First-principles data

At the HSE06 level, a Pd-on-Li substitution in ferroelectric lithium niobate (R3c) (1 in 14) shows a calculated HOMO-LUMO energy gap ΔEHL of 2.116 eV, a net μ_spin per cell of 1 Bohr magnetons and a maximum local spin moment of 0.763 Bohr magnetons.
According to HSE06, a Re-on-Zr substitution in barium zirconate (I4/mcm) (1 in 6) has a calculated HOMO-LUMO energy gap ΔEHL of 1.666 eV, a net μ_spin per cell of 3 Bohr magnetons and a maximum local spin moment of 2.491 Bohr magnetons.
According to PBE0, Au substituting for Hg (next to 1 Se and 3 Te) in Cd4Hg2Se3Te3 (P3m1) (1 in 6) (remark: doubtful) has a calculated HOMO-LUMO energy gap ΔEHL of 0.000 eV, a net μ_spin per cell of 0.000 Bohr magnetons and a maximum local spin moment of 0.000 Bohr magnetons.
At the PBEsol level, a neutral In monovacancy (site 1 of 5) in In5AlAs2Sb4 (P1) (36-atom cell) shows a calculated HOMO-LUMO energy gap ΔEHL of 0.000 eV.